PBE run on NaHZnP2O7 in No. 2, +3% axial strain along [100] at fixed cross-section finished: mean nearest-neighbour (NN) spacing = 1.574 Å, minimum first-shell distance around Na = 2.447 Å, d_max from Na to its first coordination shell = 2.826 Å
r2SCAN run on Ac2ZnGe in Fm-3m, on the lattice of Ac2ZnSn finished: mean nearest-neighbour (NN) spacing = 3.479 Å, mean distance between the germanium site and the 8 closest atoms = 3.479 Å
r2SCAN run on ZnK4AsP in No. 160, +3% axial strain along [11-20] at fixed cross-section finished: mean nearest-neighbour (NN) spacing = 2.866 Å, minimum first-shell distance around Zn = 2.195 Å, d_max from Zn to its first coordination shell = 2.292 Å
LDA run on ordered Hg0.5Zn0.5S in No. 160, with the lattice vectors of HgZnSe2 finished: mean nearest-neighbour (NN) spacing = 2.459 Å, mean distance between the sulfur site and the 4 closest atoms = 2.529 Å
PBE run on alpha-tungsten(VI) oxide in No. 129, (110)-plane biaxial strain: -3%, cell clamped out of plane finished: mean nearest-neighbour (NN) spacing = 1.816 Å, d_max from W to its first coordination shell = 1.908 Å
PBE run on tantala in No. 65, +3% axial strain along [100] at fixed cross-section finished: mean nearest-neighbour (NN) spacing = 1.971 Å, minimum first-shell distance around O = 1.933 Å, d_max from O to its first coordination shell = 2.222 Å
PBE run on ordered NaBr0.75Cl0.25 in No. 221, with the lattice vectors of Ag4Br3Cl finished: mean nearest-neighbour (NN) spacing = 2.897 Å, mean distance between the sodium site and the 6 closest atoms = 2.897 Å
PBE run on KO4I in No. 216, with the lattice vectors of RbO4I finished: mean nearest-neighbour (NN) spacing = 2.119 Å, mean distance between the potassium site and the 12 closest atoms = 3.547 Å